DFT results

ZnMg2O3(10-10) in P-3m1, slab thickness = 5.1 Å | WC | electron affinity 3.74 eV
ZnCdO2(11-20) in R3m, slab thickness = 10.0 Å | DFT (LDA) | mean NN distance 1.953 Å | film thickness measured between the outermost atomic centers 8.817 Å | shortest interatomic contact 1.833 Å
L12 FeNi3 in Pm-3m | DFT (PBEsol) | lattice parameter along the a axis 3.488 Å | ρ 9.074 g cm⁻³ | mean NN distance 2.466 Å | shortest interatomic contact 2.466 Å [experiment: a = 3.552 Å (Cu3Au (L1_2) type, ordered state)]
MnFe2Ni3 in P2/m | PET-OMat-S (machine-learned potential) | volume per atom 11.4 Å³ per atom
hexagonal close-packed rhodium metal(0001), slab thickness = 11.0 Å | DFT (PBE) | D(E) averaged from about 0.2 eV below to about 0.2 eV above E_F 1.788 states/eV per atom
SnTiS4 in Imma | PET-OMat-S (machine-learned potential) | G_Hill 25.43 GPa | isotropic Young's modulus in the Voigt–Reuss–Hill (VRH) scheme 63.01 GPa
Ti2Mo5 in C2/m | DFT (r2SCAN) | enthalpy of formation -0.11 eV/atom
monoclinic gallium(III) oxide(1 0 0), slab thickness = 18.2 Å | HSE06@PBE | ionisation energy 8.40 eV
PdPt4Co5 in P4/mmm | DFT (PBEsol) | lattice parameter along the a axis 2.650 Å | lattice parameter c 18.32 Å
GaIn3TeSe3 in P3m1, Vac(In)× center (site 1 of 3), 32 atoms per supercell, pure elements as reference | PET-OMat-S+D3(BJ) (machine-learned potential) | formation enthalpy 2.22 eV
W2Se3S in Cm, nanosheet, 1L | GLLB-SC | CBM effective mass 0.40 m₀
MnP-type platinum monogermanide | DFT (r2SCAN) | D(E) averaged from about 0.2 eV below to about 0.2 eV above E_F 0.236 states/eV per atom
Ga4Ba7As9 in Pmmn, Ge(As) center (site 5 of 5), on 1 of 18 sublattice sites | DFT (r2SCAN) (remark: doubtful: it includes the strain energy of another functional's geometry) | substitutional energy 1.84 eV
α-lead(II) fluoride(0 0 1) in Pnma, slab thickness = 15.3 Å | HSE06@PBE | electron affinity 1.68 eV
CdI2-type magnesium iodide, nanosheet, 2L | r2SCAN+D3(BJ) | calculated electronic band gap 4.23 eV
InScSiGeO7 in P1 | DFT (r2SCAN) (remark: doubtful: it includes the strain energy of another functional's geometry) | excess enthalpy over a mechanical mixture of C2 ScInGe2O7 and C2 ScInSi2O7 6.289 meV per atom